r²SCAN run on Pd2AuSn (Pmmm, orthorhombic) finished: density = 12.96 g/cm³, mean distance to the nearest neighbour = 2.838 Å, lattice constant a = 4.020 Å, lattice constant b = 8.146 Å, lattice constant c = 8.267 Å, mean distance from the Au site to its 12 nearest neighbours = 2.897 Å
r²SCAN run on Y4Pb5Ge (C2/m) finished: density = 8.589 g/cm³, mean distance to the nearest neighbour = 3.024 Å, lattice constant a = 8.831 Å, lattice constant b = 8.867 Å, lattice constant c = 8.124 Å, β of the conventional cell = 117.1 °
r²SCAN run on HgPbSeTe (R3m) finished: density = 6.836 g/cm³, mean distance to the nearest neighbour = 2.844 Å, lattice constant a = 4.430 Å, lattice constant c = 26.35 Å, mean distance from the Pb site to its 4 nearest neighbours = 3.130 Å
r²SCAN run on In2B2As3Bi (Fmm2, orthorhombic) finished: density = 6.370 g/cm³, mean distance to the nearest neighbour = 2.282 Å, lattice constant a = 6.811 Å, lattice constant b = 8.012 Å, lattice constant c = 13.09 Å, mean distance from the Bi site to its 2 nearest neighbours = 2.636 Å
r²SCAN run on HfZrSiP (P-6m2, hexagonal) finished: density = 7.140 g/cm³, mean distance to the nearest neighbour = 2.642 Å, lattice constant a = 3.722 Å, lattice constant c = 12.75 Å, mean distance from the Si site to its 6 nearest neighbours = 2.739 Å
r²SCAN run on ZrPt2Mg (P42/mmc, tetragonal) finished: density = 12.04 g/cm³, mean distance to the nearest neighbour = 2.828 Å, mean distance from the Mg site to its first shell of neighbours = 2.951 Å
r²SCAN run on Cr2MoMnO8 (Cm, monoclinic) finished: density = 4.554 g/cm³, mean distance to the nearest neighbour = 1.852 Å, lattice constant a = 12.10 Å, lattice constant b = 3.829 Å, lattice constant c = 6.319 Å, β of the conventional cell = 107.5 °
GGA-PBEsol run on Fe4Se5 (Cmcm) (remark: not the ground state) finished: density = 7.372 g/cm³, mean distance to the nearest neighbour = 2.368 Å, lattice constant a = 3.181 Å, lattice constant b = 11.66 Å, lattice constant c = 15.02 Å, mean distance from the Se site to its first shell of neighbours = 2.419 Å
r²SCAN run on Au4ZrS4 (I-42m) finished: density = 8.213 g/cm³, mean distance to the nearest neighbour = 2.508 Å, lattice constant a = 5.956 Å, lattice constant c = 11.48 Å, mean distance from the Au site to its 4 nearest neighbours = 2.549 Å
r2SCAN+rVV10 run on PbFBr (Cmcm, orthorhombic), initial structure: P21/m finished: density = 6.401 g/cm³, mean distance to the nearest neighbour = 2.582 Å, lattice constant a = 6.064 Å, lattice constant b = 11.73 Å, lattice constant c = 4.464 Å, shortest distance from Pb to another atom = 2.356 Å
r²SCAN run on NiRhCu3 (Imm2, orthorhombic) finished: density = 9.939 g/cm³, mean distance to the nearest neighbour = 2.505 Å, lattice constant a = 2.572 Å, lattice constant b = 3.570 Å, lattice constant c = 12.82 Å, mean distance from the Rh site to its 12 nearest neighbours = 2.572 Å
r²SCAN run on PtPd2Al (P4/mmm) finished: density = 12.37 g/cm³, mean distance to the nearest neighbour = 2.729 Å, lattice constant a = 3.860 Å, lattice constant c = 3.919 Å, mean distance from the Al site to its 12 nearest neighbours = 2.743 Å
HSE run on Rb2PdF3I (Amm2, orthorhombic) finished: density = 4.456 g/cm³, mean distance to the nearest neighbour = 2.330 Å, lattice constant a = 4.001 Å, lattice constant b = 10.70 Å, lattice constant c = 8.029 Å, mean distance from the Rb site to its 6 nearest neighbours = 2.972 Å
r²SCAN run on CoCu6 (R-3) finished: density = 9.092 g/cm³, mean distance to the nearest neighbour = 2.527 Å, lattice constant a = 6.698 Å, lattice constant c = 6.208 Å, mean distance from the Co site to its 12 nearest neighbours = 2.533 Å
GGA-PBEsol run on HgCd2Te3 (Imm2, orthorhombic) finished: density = 6.513 g/cm³, mean distance to the nearest neighbour = 2.813 Å, lattice constant a = 4.603 Å, lattice constant b = 13.79 Å, lattice constant c = 6.492 Å, mean distance from the Cd site to its 4 nearest neighbours = 2.812 Å
r²SCAN run on BeCu2TiTe4 (I-4, tetragonal) finished: density = 5.541 g/cm³, mean distance to the nearest neighbour = 2.514 Å, lattice constant a = 5.919 Å, lattice constant c = 11.88 Å, mean distance from the Ti site to its 4 nearest neighbours = 2.639 Å